Compound, System, Method, q_Bader(O) for one atom 0.0 Å from the defect center [e], q_Bader(Ti) averaged over 2 atoms 1.8 Å from the defect center [e], q_Bader(O) averaged over 4 atoms 2.7 Å from the defect center [e], q_Bader(O) averaged over 2 atoms 2.9 Å from the defect center [e], q_Bader(Ti) averaged over 2 atoms 3.4 Å from the defect center [e], q_Bader(O) averaged over 4 atoms 3.7 Å from the defect center [e]
anatase (TiO2), "missing O atom, in the q = +2 charge state", r2SCAN, -1.11, 2.28, -1.17, -1.17, 2.27, -1.18